r2SCAN predicts that interstitial H in amorphous In-Ge oxide (In:Ge = 5:1) (155-atom sample no. 5) (remark: a learned potential made the glass; not checked against measurements) has a mean relative energy of all O-site configurations vs. the lowest-energy structure found, charge +1 of 0.85 eV and a SD of the energy over all O sites, q = +1 of 0.41 eV.